First-principles data

Fr2US4 (space group I4/mmm); HSE06; calculated smallest direct gap 1.38 eV; calculated Eg^SOC 0.98 eV; calculated minimum direct band gap with spin-orbit coupling 0.98 eV
Mg2Ag5In (space group Pbam); r2SCAN; unscreened plasma energy of the conduction electrons 7.50 eV; minimum Drude plasma frequency over polarization directions 7.26 eV; energy of the lowest-lying plasmon 8.36 eV; negative of the ratio of the real to the imaginary part of the permittivity at 633 nm 1.1; fraction of incident sunlight absorbed by an opaque specimen 18 %; luminous transmittance of a 10 nm thick film 26 %
CoPtGeAs (space group P3m1); r2SCAN; density of states at the Fermi energy 0.46 per eV per atom
C12H12CuN4O4 (space group C2/c); r2SCAN+rVV10; stiffness coefficient c11 37.4 GPa; stiffness coefficient c12 16.2 GPa; stiffness coefficient c13 13.5 GPa; stiffness coefficient c22 25.5 GPa; stiffness coefficient c23 11.8 GPa; stiffness coefficient c33 19.2 GPa